formula  space group  method  result  measured
orthorhombic Pd8 Sb2 Ti1  Immm  DFT (r2SCAN)  unscreened free-carrier plasma energy ħω_p 2.69 eV; minimum Drude plasma frequency over polarization directions 2.13 eV; −ε′/ε″ (633 nm) 0.19; percentage of solar radiation absorbed by an opaque slab 38 %; daylight transmittance of a 10 nm film 17 %; energy width ΔE of the hyperbolic window 0.00 eV  -
cubic Ta1 Zn7  Fm-3m  DFT (r2SCAN)  bulk modulus B 112 GPa  -
tetragonal Ru1 V2 W1  P4/mmm  DFT (r2SCAN)  N(EF) 0.47 per eV per atom  -
cubic Pd1 Rh1 Ta6  Pm-3  DFT (r2SCAN)  absorptive part of the interband relative permittivity at 0.5 eV 105; absorptive part of the interband relative permittivity at 0.75 eV 65; absorptive part of the interband relative permittivity at 1 eV 55; absorptive part of the interband relative permittivity at 1.25 eV 48; absorptive part of the interband relative permittivity at 1.5 eV 45; absorptive part of the interband relative permittivity at 2 eV 36  -
rhombohedral Ba1 In1 Ir1 Sn1  R3m  DFT (r2SCAN)  principal component of the electric field gradient at the barium site -10.1 ×10²¹ V/m²; ηQ(Ba) 0.00; magnitude of e²qQ/h at the Ba site 57.9 MHz; highest pure quadrupole resonance frequency of barium 29.0 MHz; principal component of the electric field gradient at the indium site 9.91 ×10²¹ V/m²; ηQ(In) 0.00  -
Pt3Cd  Cmmm  DFT (r2SCAN)  average QTAIM atomic volume of Pt 16.9 Å³; average QTAIM atomic volume of Cd 13.3 Å³  -
rhombohedral Ba3 O6 Rh1 Tl1  R-3c  hybrid DFT (HSE06)  calculated band gap 2.0 eV  -
Sc4In3Ge  Pmm2  DFT (r2SCAN)  first-neighbor distance r(In–Ge) 2.76 Å; first-neighbor distance r(Sc–Ge) 2.80 Å; distance between nearest indium atoms 2.84 Å; first-neighbor distance r(Sc–In) 2.92 Å  -
La2Ni3PtSn4  P-4m2  DFT (r2SCAN)  DOS at EF with SOC 0.61 per eV per atom  -
monoclinic Cl8 Fe1 Mg3  C2/m  hybrid DFT (HSE06)  calculated band gap 3.9 eV  -
hexagonal Al3 Cu1 Sn2 Y3  P-62m  DFT (r2SCAN)  Y 4d PDOS at EF (states/eV/Y atom) 0.60; Cu 3d PDOS at EF (states/eV/Cu atom) 0.13; Al 3p PDOS at EF (states/eV/Al atom) 0.19; Sn 5s PDOS at EF (states/eV/Sn atom) 0.015; Sn 5p PDOS at EF (states/eV/Sn atom) 0.25  -
tetragonal Hf4 Nb1 Sn3  I4/mcm  DFT (r2SCAN)  Hf 5d PDOS at EF (states/eV/Hf atom) 0.84; Nb 4d PDOS at EF (states/eV/Nb atom) 1.20; Sn 5s PDOS at EF (states/eV/Sn atom) 0.012; Sn 5p PDOS at EF (states/eV/Sn atom) 0.13  -
monoclinic La1 Ru1 Y1  P2_1/c  DFT (r2SCAN)  formation energy from the elements -0.3 eV atom⁻¹  -
tetragonal Mn3 O4  I4_1/a  r2SCAN+U  magnetic moment 0.0 μB per atom  Mn3 O4 (spinel): saturation moment per atom = 0.264 μB (4 K)
rhombohedral ordered AgIn0.5Ga0.5  R-3m  DFT (r2SCAN)  formation energy from the elements 0.0 eV atom⁻¹  -
tetragonal As2 La3 N4 Ta2  I4/mmm  DFT (r2SCAN)  La 5d PDOS at EF (states/eV/La atom) 0.086; La 4f PDOS at EF (states/eV/La atom) 0.037; Ta 5d PDOS at EF (states/eV/Ta atom) 0.30; As 4s PDOS at EF (states/eV/As atom) 0.002; As 4p PDOS at EF (states/eV/As atom) 0.15; N 2p PDOS at EF (states/eV/N atom) 0.026  -
Sc2Hf4Ga3N3  C2/c  DFT (r2SCAN)  first-neighbor distance r(Hf–N) 2.21 Å; first-neighbor distance r(Sc–N) 2.25 Å; first-neighbor distance r(Hf–Ga) 2.87 Å  -
monoclinic Li1 O7 P2 Ti1  P2_1  r2SCAN+U  elastic tensor component C44 61.1 GPa; elastic tensor component C55 38.0 GPa; elastic tensor component C66 61.4 GPa; elastic tensor component C15 -24.2 GPa; elastic tensor component C25 -27.0 GPa; elastic tensor component C35 -24.0 GPa  -
tetragonal La2 Rh4 Sc1 Si3  P-4m2  DFT (r2SCAN)  average interband ε₂ between 800 and 2500 nm 30  -
monoclinic Co1 Sn3 Y3  C2/m  DFT (r2SCAN)  principal component of the electric field gradient at the cobalt site -1.63 ×10²¹ V/m²; ηQ(Co) 0.96; magnitude of e²qQ/h at the Co site 16.6 MHz; highest pure quadrupole resonance frequency of cobalt 3.21 MHz  -
Ba2LaNbO6  P21/c  hybrid DFT (HSE06)  calculated band gap 4.6 eV  -
tetragonal Cr1 Mn1 Pd6  P4/mmm  DFT (r2SCAN)  fractional change in magnetic moment per fractional change in volume 0.46; bulk modulus −V(∂P/∂V) 164 GPa  -
monoclinic Cu1 P1 Se4  C2/c  r2SCAN + spin-orbit coupling  r2SCAN band gap with spin-orbit coupling 0.73 eV  -
rhombohedral Sb2 Ti3 V3  R32  DFT (r2SCAN)  magnetic moment 0.0 μB per atom  -